Calculated properties

Formula & Space group & System & Theory & Remark & Result \\
\hline
MgSn$_2$HgSe$_4$ & #10 & - & PBEsol & - & lattice constant a 7.011 Å; lattice constant b 4.079 Å; lattice constant c 7.185 Å; density 6.708 g/cm³; mean distance to the nearest neighbour 2.833 Å; β of the conventional cell 110.4 ° \\
Sn$_2$HgS$_3$ & #139 & - & rVV10 & without LO-TO splitting & highest zone-center phonon frequency 180 cm⁻¹ \\
MnCl$_2$ & #125 & - & PBEsol & doubtful & hole mass (harmonic mean over directions) 3.281 m_e \\
HgCd$_3$Se$_2$Te$_2$ & #160 & -3% biaxial strain in the (10-10) plane & r2SCANh & - & theoretical smallest direct gap 0.652 eV \\
ScAl3S4F4 & P3m1 & - & r2SCAN+D3(BJ) & - & shear modulus (Hill average) 13.41 GPa; Young's modulus (Hill average) 35.00 GPa; elastic constant C11 78.11 GPa; elastic constant C12 34.45 GPa; elastic constant C13 22.94 GPa \\
PtPdCu$_3$ & #44 & - & MACE-MPA-0 (machine-learned potential) & without LO-TO splitting & highest zone-center phonon frequency 209 cm⁻¹ \\
Ti$_3$Mo$_3$CN$_5$ & #156 & - & r²SCAN & - & density of states within about 0.4 eV of the Fermi level 0.481 states/eV per atom \\
USn & #166 & +2.4% uniaxial strain along [0001] & HSE06 & doubtful: it relaxed to a cell whose proportions differ from the given one's by over 8% & volume 26.1 Å³ per atom \\
Pb$_2$RuTaO$_6$ & #123 & - & optB88-vdW & - & density of states within about 0.2 eV of the Fermi level 0.288 states/eV per atom; spin polarisation near the Fermi level -51.58 %; largest spin moment on one atom 0.747 μB \\
L12 CrPd$_3$ & - & +0.8% biaxial strain in the (001) plane & r²SCAN & - & density 10.39 g/cm³; mean distance to the nearest neighbour 2.750 Å; shortest distance from Cr to its first shell of neighbours 2.750 Å; longest distance from Cr to its first shell of neighbours 2.776 Å; strain normal to the (001) plane -1.116 % \\
FePt$_6$Ni & #123 & +4.5% biaxial strain in the (001) plane & PBEsol & - & lattice constant a 5.676 Å; lattice constant c 7.220 Å; density 18.35 g/cm³; mean distance to the nearest neighbour 2.698 Å; shortest distance from Fe to its first shell of neighbours 2.697 Å; longest distance from Fe to its first shell of neighbours 2.838 Å \\
MnFe2Pt2Co5 & P4/mmm & - & PBEsol & - & net magnetic moment 1.63 μB per atom \\
SeO$_2$ & #26 & - & HSE06+D3 & - & theoretical smallest direct gap 5.545 eV; median energy of the optical transitions 9.161 eV \\
Tl$_3$NaS$_2$ & #115 & - & HLE16 & - & hole mass (harmonic mean over directions) 0.274 m_e \\
Hf$_2$Ir$_2$Co$_2$InAl & #115 & - & PET-OMat-S (machine-learned potential) & - & bulk modulus 178 GPa \\
HfTa$_3$Si$_2$C$_6$ & #156 & - & HSE06 & - & theoretical band gap 0.00 eV \\